Ag₂Zn₃Ga₈ (space group Cmmm)
functional: r²SCAN
states at the Fermi level: 0.34 per eV per atom